Calculated properties

Formula & Case & Functional & Remark & O 1s binding energy shift without final-state effects, relative to the O average in the defect-free film [eV] & Initial-state contribution to the O 1s binding energy shift, referenced to the same atom with no defect present [eV] \\
\hline
amorphous In-Ga-Zn oxide (In:Ga:Zn = 1:2:1) & O atom (bonded to 1 In and 2 Ga; 2.64 Å from the defect) at interstitial H (charge +1; as a hydroxyl; nearest metals Ga at 2.4 Å, Ga at 2.4 Å, Zn at 2.4 Å, Ga at 2.7 Å and Zn at 2.8 Å) & DFT-r2SCAN & not checked against measurements; a learned potential made the glass; without the cell's charged background, about 0.2 eV higher per unit of positive charge; with the core hole its sign may differ & -0.03 & 0.05 \\